Simulation summary

hydroxylated α-cristobalite SiO2(101) (single silanols, 4.9 OH/nm²), band of the Si-O stretch of OH bonded to Si (mixed with the motion of the slab's own bonds; one mode per cell) at the reacting site before the step O-HfCl3* + MeOH → O-HfCl2(OMe)* + HCl (earlier: HfCl4 binds at O-H and loses Cl as HCl), 1.6 nm² cell by r2SCAN+rVV10 (remark: such values missed their lab check in r2SCAN+rVV10) => harmonic wavenumber 967 cm-1, harmonic wavenumber with D in place of H 944 cm-1